crystal	symmetry	case	functional	result
Rb2AgCoCl6	P-3m1	-	PET-OMat-S (machine-learned potential)	G_Hill 3.31 GPa; Young's modulus E in the Hill approximation 8.89 GPa; elastic stiffness constant C11 20.02 GPa; elastic stiffness constant C12 6.18 GPa; elastic stiffness constant C13 0.75 GPa; elastic stiffness constant C33 31.03 GPa
Fe8Pt7Sb	I4/mmm	intermediate pair	r²SCAN	cell length a 7.665 Å; cell length c 15.49 Å; shortest Sb–Sb distance 3.854 Å
Ba2Ta2O7	C2/m	(110) slab, 6.2-Å-thick slab	MGGAC	E_vac − E_VBM 6.42 eV
Sr4Ca6Pd3Ir	P1	-	r2SCAN+D3(BJ)+SOC	density of states within about 0.4 eV of the Fermi energy 0.483 states/eV per atom